{"compound": "CoBaSi2O6", "space_group": "Cmme", "method": "r²SCAN+U", "remark": "the magnetic order is undecided", "largest atomic magnetic moment [μB]": 2.55, "net magnetization [T]": 0.00, "E(lowest non-FM order) − E(FM) [meV per magnetic atom]": 0.0}